Calculated properties

According to LAK with a full core hole on r2SCAN geometries, an O atom (of a hydroxyl; neighbours Zn at 1.96 Å (which has 4 O), Zn at 2.02 Å (4 O), In at 2.52 Å (5 O); H at 0.963 Å; 0.96 Å from the defect) at interstitial H (charge +1; as a hydroxyl; nearest metals Zn at 2.6 Å, Zn at 2.6 Å and In at 3.1 Å) in InGaZnO₄ (amorphous, low density, 4.75 g/cm³) (broadened by 1 eV, energy scale aligned to the experimental peak of ZnO) (remark: not checked against measurements; a learned potential made the glass) has a peak cross-section of the O K-edge absorption (the only peak) of 1.81 Mb.